Within r2SCAN+rVV10, Ag₇Sn [P6̄m2] is found to have a compression modulus of 105 GPa.
Within r2SCAN meta-GGA, the (10-11) surface of LaYO2 [R-3m] is found to have a vacuum work function of 2.84 eV.
Within DD-r2SCANH with spin-orbit coupling, Li₂Ga₇ [Cm] is found to have a calculated band gap of 0.31 eV.
Cu2AlBSe4 [I-4] was studied in r2SCANh, where its ΔE_f equals -0.51 eV per atom.
Y₃HgSe₂ [Immm] was studied in r2SCAN meta-GGA, where its ΔE_f equals -1.56 eV per atom.
Ti₂MoPd [P4/mmm] was studied in r2SCAN meta-GGA, where its compression modulus equals 173 GPa.
LuBiS₃ [R3c] was studied in HSE06 hybrid DFT, where its net spin moment equals 0.00 μB/atom.
Within r2SCAN meta-GGA, the (010) surface of Tl₂PdSe₂ [Pbam] is found to have a surface energy γ of 0.23 J m⁻².
Within r2SCAN+rVV10, tetragonal BaNi₂As₂ is found to have a middle principal plasma frequency normalised by the highest of 1, a total solar absorptance of a smooth, flat surface of 48 %, a T_vis (daylight, 10 nm thick film) of 48 %, a −ε_1/ε_2 at 633 nm of 0.00, a reflectance at 633 nm of 41 % and a polarization-dependent reflectance difference (633 nm) of 3 points.
Mg₄ZnSe₅ [P2₁] (temperature: 300, grain: 20) was studied in HSE06 hybrid DFT, where its κ_L along the highest-κ_L direction (BTE, HSE06, 300 K) equals 12.77 W/m-K, its HSE06-BTE average κ_lat at room temperature with no isotope scattering equals 12.42 W/m-K, its Γ_4ph/Γ_total of heat-carrying modes (300 K, BTE, HSE06) equals 14.4 %, its cutoff MFP giving half of the total lattice thermal conductivity at room temperature by the BTE with the HSE06 hybrid functional equals 128.0 nm, its HSE06 lattice thermal conductivity in the a direction at room temperature from the phonon BTE equals 11.44 W/m-K and its κ_ph,b (300 K, HSE06 BTE) equals 12.77 W/m-K.
Fe2Ni3 [I4/mmm] was studied in r2SCAN meta-GGA, where its density ρ equals 8.66 g/cm³, its E_hull (compound itself excluded from the hull) equals 31 meV atom⁻¹, its E_coh per atom equals 4.74 eV per atom and its total density of states (TDOS) at E_F equals 0.62 per eV per atom.
V₄AlC₃ MAX phase was studied in G₀W₀@r2SCAN, where its G0W0 quasiparticle lifetime of electrons 2 eV above the Fermi level equals 3.3 fs, its G0W0 electron inelastic mean free path at 2 eV equals 0.6 nm, its G0W0 electron inelastic mean free path at 5 eV equals 0.4 nm, its G0W0 quasiparticle lifetime of holes 2 eV below the Fermi level equals 8.0 fs and its hole IMFP at 2 eV (G0W0) equals 2.4 nm.
CuHg₂InSe₄ [Cm] was studied in r2SCAN+rVV10, where its ΔE_f equals -0.36 eV per atom.
Co₃Ge₂ [Pmma] was studied in r2SCAN meta-GGA, where its average volume per atom equals 12.5 Å^3/atom.
Cu2SiSe3 [Cc] was studied in r2SCAN+D4, where its net spin moment equals 0.00 μB/atom.
CdMnGa₄S₈ [P4̄] was studied in HSE06 hybrid DFT, where its calculated smallest direct band-gap energy E_g,dir equals 3.42 eV and its calculated E_gap with SO coupling equals 3.42 eV.